Computed values

S at the Σ5 (001) twist grain boundary in fcc Rh, areal solute density 1/0.72 nm⁻²
functional: RPBE
remark: only its sign in r2SCAN was checked against measurements
Δ(2γ_int) per solute atom in the Rice-Wang model, solute in the as-cleaved position (negative = embrittling): -1.98 eV

Mo(Ag) Σ3 (112)/[1-10] symmetric tilt grain boundary, bcc Mo host with Ag at the boundary, areal solute density 1/0.73 nm⁻²
functional: RPBE
remark: only its sign in r2SCAN was checked against measurements
effect of solute on work of separation, per solute atom, Rice-Wang (positive = cohesion-enhancing, negative = embrittling), ground-state solute site on either fracture surface: -1.98 eV